Simulation summary

r2SCAN+D3(BJ) gives the (10-10) face of In2PSb in P-3m1 (3.4 Å thick) a surface energy of 0.62 J/m².